Computed values

Within r2SCAN+D3, chalcopyrite AgGaS2 (I-42d) (remark: the highest of several in any direction) is found to have a Γ-point LO phonon wavenumber of 397 cm-1.

Within r²SCAN, cubic Cs₂AgBiBr₆ (remark: the highest of several) is found to have a Γ-point LO phonon wavenumber of 174 cm-1.

corundum-type Mg4Ta2O9 (P-3c1) was studied in r²SCAN (remark: the highest of several in any direction), where its Γ-point LO phonon wavenumber equals 809 cm-1.

Within PBEsol, scheelite-type BaMoO4 (I41/a) (remark: the highest of several in any direction) is found to have a Γ-point LO phonon wavenumber of 899 cm-1.

Within RPBE, wakefieldite (YVO₄) (remark: the highest of several in any direction) is found to have a Γ-point LO phonon wavenumber of 908 cm-1.

HT-LiCoO₂ was studied in PBE (remark: the highest of several in any direction), where its Γ-point LO phonon wavenumber equals 608 cm-1.

Within AM05, rock-salt AgF (Fm3̄m) (remark: the same as its TO mode, since it is a metal in this method) is found to have a Γ-point LO phonon wavenumber of 174 cm-1. In experiments on it, the zone-centre LO phonon is 9.6 THz (NaCl structure).

Within r2SCAN+rVV10, monoclinic Ga2S3 (Cc) (remark: the highest of several in any direction) is found to have a Γ-point LO phonon wavenumber of 434 cm-1. Measurements on Ga2S3 (γ, F-43m) find a zone-centre LO phonon of 10.8 THz (298 K, infrared reflectivity).

orthorhombic TbMnO₃ was studied in HSEsol (remark: the highest of several in any direction), where its Γ-point LO phonon wavenumber equals 755 cm-1.

Within r²SCAN, zircon-type TmPO₄ (remark: the highest of several in any direction) is found to have a Γ-point LO phonon wavenumber of 1192 cm-1.

alpha-GaTe was studied in r2SCAN0 (remark: the highest of several in any direction), where its Γ-point LO phonon wavenumber equals 284 cm-1.

sulvanite Cu₃VS₄ was studied in HSE06+D3 (remark: the highest of several), where its Γ-point LO phonon wavenumber equals 478 cm-1.